{"formula": "Ni2AuCu(110) surface", "sg": "P4mm", "case": "film thickness 3.8 Å", "xc": "HSE06", "remark": "doubtful", "total magnetic moment per atom [μ_B/atom]": 0.49}
{"formula": "Mn9SiGe2", "sg": "P-3m1", "xc": "PBEsol+SOC", "total magnetic moment per atom [μ_B/atom]": 1.75}
{"formula": "Sn2NiF6", "sg": "P-3", "case": "(10-10) surface, 15.2 Å film", "xc": "r2SCAN", "total magnetic moment per atom [μ_B/atom]": 0.22}
{"formula": "DyCuOSe", "sg": "P4/nmm", "xc": "r²SCAN+SOC", "remark": "not the ground state", "total magnetic moment per atom [μ_B/atom]": 1.23}
{"formula": "Mn4Co4Si3Ge", "sg": "Pm", "xc": "r2SCAN", "total magnetic moment per atom [μ_B/atom]": 1.33}
{"formula": "Ba2UNiO6", "sg": "Fm-3m", "xc": "HSE06", "total magnetic moment per atom [μ_B/atom]": 0.20}
{"formula": "Cr2O3", "sg": "Immm", "xc": "PBEsol", "remark": "not the ground state", "total magnetic moment per atom [μ_B/atom]": 1.19}
{"formula": "Ba3FeSb2O6", "sg": "P-3m1", "xc": "vdW-DF", "remark": "not the ground state", "total magnetic moment per atom [μ_B/atom]": 0.33}
{"formula": "Ta2Cr2MoFe", "sg": "C2/m", "xc": "LDA", "total magnetic moment per atom [μ_B/atom]": 0.24}
{"formula": "CrPt5", "sg": "Cm", "xc": "r2SCAN", "total magnetic moment per atom [μ_B/atom]": 0.50}
{"formula": "Co2Pd2Ni5", "case": "thin film exposing the (100) face, thickness: approx. 10 Å, indexing: ordered cell, substitution: Pt for outermost Co", "xc": "PBEsol", "total magnetic moment per atom [μ_B/atom]": 0.72}
{"formula": "SrCo2Ga2", "case": "thin film exposing the (100) face, t ≈ 10 Å, outermost Ga atoms replaced with Sn", "xc": "LDA", "total magnetic moment per atom [μ_B/atom]": 0.10}